DFT results

Within HSE, CaTiBr6 (R-3) is found to have a calculated direct band gap of 2.407 eV and a median optical transition energy E_med of 6.412 eV.
Within rVV10, C7H4Br2O (P21, no. 4) (on the lattice of C7H4Cl2O) is found to have a calculated direct band gap of 2.176 eV.
Within HSEsol, Lu2YLa3O9 (P3m1, no. 156) is found to have a calculated direct band gap of 5.402 eV.
Within r²SCANh, Cu4Sb4Se3STe4 (Pm) is found to have a calculated direct band gap of 1.007 eV.
rhombohedral lanthanum gallate (at 1.5 GPa) was studied in MS1, where its calculated direct band gap equals 4.196 eV. When LaGaO3 (orthorhombic perovskite, Pnma) at ambient pressure is measured, the band gap is 4.4 eV.
Sc4GaN5 (I-4m2) (on the lattice of In4GaN5) was studied in HSE, where its calculated direct band gap equals 3.433 eV.
C16H11ClO (P1) (+0.75% uniaxial strain along [010]) was studied in HSE06+D3(BJ), where its calculated direct band gap equals 3.069 eV and its hole effective mass (harmonic mean over directions) equals 2.718 m_e.
Al2Te3 (Imm2) was studied in r²SCAN, where its calculated direct band gap equals 1.410 eV. As measured, Al2Te3 (hexagonal, P63mc) has a band gap of 2.3 eV.
Within evGW0@r²SCAN, AlGa4In3As8 (Pm, no. 6) is found to have a calculated direct band gap of 0.818 eV and a median optical transition energy E_med of 4.575 eV.
PtHfSSe3 (Cm, no. 8) was studied in M06, where its calculated direct band gap equals 2.728 eV and its median optical transition energy E_med equals 5.180 eV.
Within GGA-PBEsol, KBrF6 (R-3m) is found to have a calculated direct band gap of 3.852 eV.
HfS2Br2 (C2/m, no. 12) (+3% biaxial strain in the (001) plane) was studied in GLLB-SC, where its calculated direct band gap equals 2.779 eV.